Calculated properties

| Compound | Symmetry | System | Theory | Remark | Result |
|---|---|---|---|---|---|
| Zr₂CoIr₃In₂ | No. 21 | +3% biaxial strain in the (010) plane | DFT (PBEsol) | without LO-TO splitting | top zone-centre optical mode 237 cm-1 |
| GaAl₂As₃ | No. 156 | -1% biaxial strain in the (10-10) plane | PBE0-1/3 | - | calculated min. direct gap 3.226 eV |